DFT results

Within r2SCAN+rVV10, trigonal ordered In0.125Ga0.875Se (P3m1, trigonal) is found to have a hole mass (harmonic mean over directions) of 0.308 m_e.
Within GGA-PBEsol, monoclinic NbTaO5 (Pm, monoclinic) (uniaxial strain ∥ [001]: -1%) (remark: doubtful) is found to have a hole mass (harmonic mean over directions) of 2.039 m_e.
Within GGA-PBEsol, Sc3InAl3N7 (I4mm) (+4.5% shear strain between [110] and [001]) (remark: doubtful: the gap is so narrow that the bands may be inverted) is found to have a hole mass (harmonic mean over directions) of 0.526 m_e.
Within rev-vdW-DF2, hexagonal MoSeTe (P-6m2, hexagonal) (remark: doubtful) is found to have a hole mass (harmonic mean over directions) of 0.910 m_e.